{"formula": "hexagonal Ni9InSn2", "sg": "P-6m2", "xc": "DFT (PBEsol)", "cell volume per atom [Å³ per atom]": 14}
{"formula": "tetragonal ordered Ba0.5Sr0.5MgSi", "sg": "P4mm", "case": "-1.2% [100] uniaxial strain", "xc": "r2SCAN meta-GGA", "cell volume per atom [Å³ per atom]": 27}
{"formula": "rhombohedral Cd2Zn5S4Se3", "sg": "R3m", "xc": "PET-MAD-S 1.6 (machine-learned potential)", "cell volume per atom [Å³ per atom]": 22}
{"formula": "Sc2P2Se3Te3", "sg": "Pm", "case": "at 4 GPa", "xc": "SevenNet-l3i5 (machine-learned potential)", "remark": "doubtful: it relaxed to a cell whose proportions differ from the given one's by over 8%", "cell volume per atom [Å³ per atom]": 23}
{"formula": "rhombohedral SrSiF6", "sg": "R-3", "xc": "DFT (PBEsol)", "cell volume per atom [Å³ per atom]": 17}
{"formula": "Rb2NbI6", "sg": "Fm-3m", "xc": "r2SCAN meta-GGA", "cell volume per atom [Å³ per atom]": 42}
{"formula": "orthorhombic ordered SrMg0.25Zn0.75Ge", "sg": "Imm2", "xc": "PET-OMat-S (machine-learned potential)", "cell volume per atom [Å³ per atom]": 26}
{"formula": "trigonal Pt3ZrTeSe7", "sg": "P3m1", "case": "at 1.5 GPa", "xc": "r2SCAN+D3(BJ)", "cell volume per atom [Å³ per atom]": 22}